First-principles data

Na4FeO2F3 (R-3m) by r2SCAN+U => V/N 11.3 Å³ per atom